DFT results

[PET-OMat-S (machine-learned potential)] V2HfMoO8 [Cmm2] (remark: doubtful: it relaxed to a cell whose proportions differ from the given one's by over 8%): lowest zone-centre optic mode frequency (negative when imaginary) = 94.73 cm-1